Simulation summary

r²SCAN + T-matrix and Boltzmann transport predicts that a Si-on-Zn substitution in cubic zinc monoselenide (1E20 defects/cc, defect charge +2, free-carrier scattering off) (remark: this method missed its lab check on dopants that give free carriers; the defect's scattering is probably a little low) has a lattice thermal conductivity at 200 K of 19.9 W/(m K), a lattice thermal conductivity at 400 K of 10.3 W/(m K) and a lattice thermal conductivity at 600 K of 6.81 W/(m K).

G0W0@ωB97X-D3(BJ)//ωB97X-D3(BJ) predicts that gaseous ZnCl(NC4H8) (name: chloro(pyrrolidino)zinc) has a binding energy of occupied level 1 (counted from the highest, with levels of like energy grouped) of 8.2 eV.

DFT (LDA) gives a bilayer of GaSe-type GaInSe2 (Se-In-Ga-Se from the bottom) on GaSe-type GaInSe2 (Se-Ga-In-Se from the bottom) sliding from AbbA BccB to AbbA CaaC stacking (site order: bottom to top, uppercase = anion) (remark: not checked against measurements) an energy of a shear domain wall (Frenkel-Kontorova model) of 0.655 eV/nm, an energy of a tensile domain wall (Frenkel-Kontorova model) of 1.079 eV/nm and a width of a tensile domain wall (Frenkel-Kontorova model) of 6.33 nm.

DFT (PBEsol) predicts that the band of the bend of CH bonded to two C and Pt (the 5th highest in wavenumber of 6 such; one mode per cell) at the reacting site after the step Pt(MeCp)Me3 → C9H15Pt* + H* (Pt(MeCp)Me3 dissociates at a C-H bond of the ring's methyl) on Ir(111), with a quarter layer of O in fcc hollows (2×2) (simulation cell of 1.0 nm²) (remark: not checked against measurements; the product may have lower forms) has an infrared intensity (per cell, field normal to the surface) of 0.0 km/mol.

r²SCAN+rVV10 gives one B atom on free-standing h-BN monolayer with a V_4 pore (one N plus three neighbours removed) whose 6 rim atoms each bond one H (remark: not checked against measurements; roughly relaxed, and needn't be a minimum or a saddle) an energy relative to the free atom (held at the neck of the widest channel) of -0.02 eV.

r²SCAN-D4/SMD//B3LYP-D4 gives the aqueous cleavage of the Si-O bond of Si(OH)3-OH by H3PO4 (4 further explicit waters, etchant at 1 mol/L, an alternative to the lowest path found, associative path) (remark: this method missed its lab check) a Gibbs energy barrier at 25 °C (largest rise from the reactants or any minimum reached first) of 62.6 kJ/mol.

G0W0@ωB97X-D3(BJ)//ωB97X-D3(BJ) gives gaseous AsH(iPr) (name: hydrido(isopropyl)arsenic) (remark: not checked against measurements) a binding energy of occupied level 13 (counted from the highest, with levels of like energy grouped) of 20.0 eV, a binding energy of occupied level 14 (counted from the highest, with levels of like energy grouped) of 20.4 eV, a binding energy of occupied level 15 (counted from the highest, with levels of like energy grouped) of 22.6 eV and a binding energy of occupied level 16 (counted from the highest, with levels of like energy grouped) of 25.2 eV.

RPBE//rev-vdW-DF2 predicts that the loss of one H atom from adsorbed CH3CH2I to the Mo(110) surface, leaving CH2CH2I* and H*, at a fluorine precoverage of 10.7 atoms per nm² (A = 1.12 nm²) (remark: the layer has a lower arrangement that the search missed; the barrier may be too high, as the path starts above the reactants' lowest state; the layer rearranges into a higher form than its reference, and a lower one may exist; the clean surface's value is doubtful) has an energy of the transition state less that on the clean surface, both relative to the gas of 1.64 eV.

r²SCAN+rVV10 predicts that a periodic (001) heterostructure of alternating B1-phase MgO and ZnO layers (layers alternately 2 and 2 cation planes thick, unstressed cell, SG P4/nmm) (remark: not checked against measurements) has a mean bond length of Mg of 2.105 Å, a shortest bond of Mg of 2.089 Å, an effective coordination number of Mg of 6, a largest displacement of Mg from its ideal site of 0.00 Å, a mean bond length of Zn of 2.120 Å and a shortest bond of Zn of 2.113 Å.

DFT (r2SCAN) gives a freestanding 1.09 nm thick membrane with (112) surface orientation, made of niobium monophosphide (I41md) (asymmetric slab of 10 atomic layers, ordered N adlayer of 3.4 atoms/nm² on the Nb-terminated top surface, T = 300 K, transport along [1-10], projected onto atomic spheres) (remark: magnetic here, unlike the bulk, perhaps spuriously; functionals differ widely on its moments) a share of the ballistic conductance (layer 6 from the top, P) of 0.7 %, a share of the ballistic conductance (layer 7 from the top, Nb) of 10.8 %, a share of the ballistic conductance (layer 8 from the top, P) of 0.8 %, a share of the ballistic conductance (layer 9 from the top, Nb) of 35.1 % and a share of the ballistic conductance (layer 10 from the top, P) of 2.1 %.

r²SCAN on r²SCAN+rVV10 geometries predicts that a Cl atom (in BCl2; bonded to B, and to Co of the surface; one of 2 alike) of the adsorbed product of the step BCl3 → BCl2* + Cl* on uncovered (0001) face of cobalt (at a coverage of 1.19/nm²) (remark: the product may have lower forms) has a Bader charge of Cl (ground state) of -0.66 e, a Bader charge of Cl (with the core hole, counting its charge) of -0.07 e and an adsorbate's gain of Bader electrons with the core hole (which overstates the charge transfer) of 0.66.

r²SCAN+rVV10 predicts that Ge_1 on clean GaN(10-10) (remark: this method missed its lab check on barriers; a lower site may have been missed; the adatom is metastable, as it's lower once it enters or rearranges the surface; assumes that the spin changes freely along the path) has a hopping diffusion barrier in the easiest direction of 0.468 eV.